Calculated properties

[PBEsol on rescaled r2SCAN geometries] AuAl2 (space group Fm-3m), free-standing 0.8 nm thick (100) film, 5 atomic layers, both faces Al-terminated, 300 K, current along [011] (remark: not checked against measurements): ballistic conductance per width (Fermi level shifted by -0.2 eV) = 8.98 G₀/nm, ballistic conductance per width (Fermi level shifted by -0.1 eV) = 9.96 G₀/nm, ballistic conductance per width (Fermi level shifted by +0.1 eV) = 9.86 G₀/nm, ballistic conductance per width (Fermi level shifted by +0.2 eV) = 9.48 G₀/nm
[RPBE on rescaled r2SCAN geometries] NiSi (space group Pnma), free-standing 1.28 nm thick (100) film, 20 atomic layers, both faces Si-terminated and cut 0.87 Å above the next Ni layer, with 5.4 N atoms/nm² adsorbed in an ordered layer on the top face, 300 K, current along [010] (remark: not checked against measurements; partly reconstructed from the ideal cut; functionals differ widely on its moments): ballistic conductance per width = 8.54 G₀/nm, ballistic conductance per cross-sectional area = 0.509 ×10¹⁵ S/m², ratio to the bulk's ballistic conductance per area = 0.904, ratio to the bulk's conductivity (at the same constant relaxation time) = 0.468, ratio to the clean film's ballistic conductance (along the same crystal direction) = 0.986
[RPBE on rescaled r2SCAN geometries] Mo3Si (space group Pm-3n, #223), freestanding (110) thin film (t = 1.12 nm), thickness 13 atomic layers, two Si-terminated surfaces, T = 300 K, I ∥ [001] (remark: not checked against measurements): ballistic conductance per width = 8.16 G₀/nm, ballistic conductance per cross-sectional area = 0.559 ×10¹⁵ S/m², ratio to the bulk's ballistic conductance per area = 0.695, ratio to the bulk's conductivity (at the same constant relaxation time) = 0.472
[PBEsol + non-self-consistent spin-orbit coupling on rescaled r2SCAN geometries] HfSi2 (space group Cmcm, #63), freestanding (110) thin film (t = 1.18 nm), 20-layer slab, Si-terminated on both sides, outermost Si–Si interlayer spacing 0.38 Å before relaxation, transport along [1-10] at 300 K (remark: not checked against measurements): ballistic conductance per width = 3.06 G₀/nm, ballistic conductance per cross-sectional area = 0.202 ×10¹⁵ S/m², ratio to the bulk's ballistic conductance per area = 0.797, ratio to the bulk's conductivity (at the same constant relaxation time) = 0.484
[RPBE on rescaled PBEsol geometries] Co (space group P63/mmc, #194), freestanding (0001) thin film (t = 2.38 nm), 12-layer slab at 300 K, current in the [11-20] direction (remark: not checked against measurements): ballistic conductance per width = 34.0 G₀/nm, ballistic conductance per cross-sectional area = 1.08 ×10¹⁵ S/m², ratio to the bulk's ballistic conductance per area = 1.02, ratio to the bulk's conductivity (at the same constant relaxation time) = 1.03, share of the ballistic conductance in the majority spin channel = 46 %
[RPBE on rescaled r2SCAN geometries] PdSi (space group Pnma), free-standing 0.84 nm thick (100) film, 12 atomic layers, both faces Si-terminated and cut 0.97 Å above the next Pd layer, 300 K, current along [010] (remark: not checked against measurements): ballistic conductance per width (Fermi level shifted by -0.2 eV) = 6.07 G₀/nm, ballistic conductance per width (Fermi level shifted by -0.1 eV) = 5.26 G₀/nm, ballistic conductance per width (Fermi level shifted by +0.1 eV) = 5.18 G₀/nm, ballistic conductance per width (Fermi level shifted by +0.2 eV) = 5.09 G₀/nm
[PBEsol on rescaled r2SCAN geometries] NbP (space group I41md, #109), freestanding (112) thin film (t = 1.09 nm), 10 atomic layers thick, different top and bottom surfaces, ordered adsorption of N (3.4 atoms/nm²) on the Nb-terminated top only, conduction along [11-1] at 300 K (remark: not checked against measurements; functionals differ widely on its moments; very sensitive to the Fermi level): ballistic conductance per width = 1.97 G₀/nm, ballistic conductance per cross-sectional area = 0.141 ×10¹⁵ S/m², ratio to the bulk's ballistic conductance per area = 3.66, ratio to the bulk's conductivity (at the same constant relaxation time) = 1.76, ratio to the clean film's ballistic conductance (along the same crystal direction) = 0.825
[RPBE on rescaled r2SCAN geometries] OsAl (space group Pm-3m, #221), freestanding (100) thin film (t = 0.45 nm), thickness 3 atomic layers, two Al-terminated surfaces, T = 300 K, I ∥ [011] (remark: not checked against measurements; the relaxation wasn't fully converged): ballistic conductance per width = 3.23 G₀/nm, ballistic conductance per cross-sectional area = 0.550 ×10¹⁵ S/m², ratio to the bulk's ballistic conductance per area = 0.413, ratio to the bulk's conductivity (at the same constant relaxation time) = 0.317, share of the ballistic conductance in the majority spin channel = 72 %
[PBEsol + non-self-consistent spin-orbit coupling on rescaled r2SCAN geometries] Re (space group P63/mmc, #194), freestanding (10-10) thin film (t = 1.19 nm), 10 atomic layers, both surfaces Re-terminated and cleaved 0.80 Å above the next layer, T = 300 K, transport along [0001] (remark: not checked against measurements): ballistic conductance per width = 13.3 G₀/nm, ballistic conductance per cross-sectional area = 0.863 ×10¹⁵ S/m², ratio to the bulk's ballistic conductance per area = 0.868, ratio to the bulk's conductivity (at the same constant relaxation time) = 0.507
[PBEsol + non-self-consistent spin-orbit coupling on rescaled r2SCAN geometries] Al3Hf (space group I4/mmm), free-standing 0.66 nm thick (001) film, D022 structure, 3 atomic layers, both faces Al-terminated, 300 K, current along [010] (remark: not checked against measurements): ballistic conductance per width = 4.97 G₀/nm, ballistic conductance per cross-sectional area = 0.580 ×10¹⁵ S/m², ratio to the bulk's ballistic conductance per area = 1.13, ratio to the bulk's conductivity (at the same constant relaxation time) = 0.905
[PBEsol on rescaled r2SCAN geometries] WSi2 (space group I4/mmm, #139), freestanding (110) thin film (t = 2.95 nm), 13-layer slab at 300 K, current in the [1-1-1] direction (remark: not checked against measurements): ballistic conductance per width = 10.0 G₀/nm, ballistic conductance per cross-sectional area = 0.262 ×10¹⁵ S/m², ratio to the bulk's ballistic conductance per area = 1.57, ratio to the bulk's conductivity (at the same constant relaxation time) = 0.854
[DFT-r2SCAN] Al3Ti (space group I4/mmm, #139), freestanding (101) thin film (t = 1.13 nm), tI8 D0₂₂ lattice, 13-layer slab cut 0.87 Å above the next Al layer, Al termination top and bottom, at 300 K, current parallel to [010] (remark: not checked against measurements): ballistic conductance per width (Fermi level shifted by -0.2 eV) = 7.44 G₀/nm, ballistic conductance per width (Fermi level shifted by -0.1 eV) = 7.25 G₀/nm, ballistic conductance per width (Fermi level shifted by +0.1 eV) = 5.26 G₀/nm, ballistic conductance per width (Fermi level shifted by +0.2 eV) = 4.82 G₀/nm
[PBEsol + non-self-consistent spin-orbit coupling on rescaled r2SCAN geometries] TaN (space group Fm-3m, #225), freestanding (111) thin film (t = 0.38 nm), thickness 3 atomic layers, two Ta-terminated surfaces, T = 300 K, I ∥ [1-21] (remark: not checked against measurements): ballistic conductance per width = 5.24 G₀/nm, ballistic conductance per cross-sectional area = 1.07 ×10¹⁵ S/m², ratio to the bulk's ballistic conductance per area = 0.675, ratio to the bulk's conductivity (at the same constant relaxation time) = 0.427
[RPBE on rescaled r2SCAN geometries] MoP (space group P-6m2, #187), freestanding (0001) thin film (t = 3.02 nm), 19 atomic layers thick, Mo-terminated top and bottom, top side covered with 5.5 ordered H adatoms per nm², current in the [1-100] direction at 300 K (remark: not checked against measurements): ballistic conductance per width (Fermi level shifted by -0.2 eV) = 22.1 G₀/nm, ballistic conductance per width (Fermi level shifted by -0.1 eV) = 22.1 G₀/nm, ballistic conductance per width (Fermi level shifted by +0.1 eV) = 21.4 G₀/nm, ballistic conductance per width (Fermi level shifted by +0.2 eV) = 20.7 G₀/nm
[PBEsol on rescaled r2SCAN geometries] TaC (space group Fm-3m, #225), freestanding (111) thin film (t = 0.64 nm), thickness 5 atomic layers, two Ta-terminated surfaces, T = 300 K, I ∥ [10-1] (remark: not checked against measurements): ballistic conductance per width (Fermi level shifted by -0.2 eV) = 9.67 G₀/nm, ballistic conductance per width (Fermi level shifted by -0.1 eV) = 9.70 G₀/nm, ballistic conductance per width (Fermi level shifted by +0.1 eV) = 6.19 G₀/nm, ballistic conductance per width (Fermi level shifted by +0.2 eV) = 5.87 G₀/nm
[PBEsol on rescaled r2SCAN geometries] TaP (space group I41md), free-standing 0.57 nm thick (001) film, 4 atomic layers, unlike faces with the top one Ta-terminated, with 9 H atoms/nm² adsorbed in an ordered layer on the top face, 300 K, current along the more conductive in-plane <100> axis (remark: not checked against measurements; the relaxation wasn't fully converged; functionals differ widely on its moments): ballistic conductance per width = 4.99 G₀/nm, ballistic conductance per cross-sectional area = 0.683 ×10¹⁵ S/m², ratio to the bulk's ballistic conductance per area = 13.4, ratio to the bulk's conductivity (at the same constant relaxation time) = 8.26, ratio to the clean film's ballistic conductance (along the same crystal direction) = 0.920